DFT results

bilayer of ZrSSe (Se-Zr-S from the bottom) on GaSe midway between AbbA BcA and AbbA CaB stacking, sites lettered from the bottom, anions in capitals, strained to a common lattice
functional: rev-vdW-DF2
remark: not checked against measurements; sensitive to the choice of valence shells
energy relative to AbbA BcA stacking: 20.80 meV per unit cell
interlayer spacing between the facing atomic planes: 3.234 Å

parallel bilayer of CdI2-type ZnCl2 on GaS midway between AbbA BcA and AbbA CaB stacking, sites lettered from the bottom, anions in capitals, strained to a common lattice
functional: r2SCAN+rVV10
remark: not checked against measurements
energy relative to AbbA BcA stacking: 11.32 meV per unit cell
interlayer spacing between the facing atomic planes: 3.260 Å
electrostatic potential step (vacuum above minus below): 66.9 mV

parallel bilayer of CdI2-type ZnBr2 on GaSe midway between AbbA BcA and AbbA CaB stacking, sites lettered from the bottom, anions in capitals, strained to a common lattice
functional: rev-vdW-DF2
remark: not checked against measurements; sensitive to the choice of valence shells
energy relative to AbbA BcA stacking: 12.64 meV per unit cell
interlayer spacing between the facing atomic planes: 3.361 Å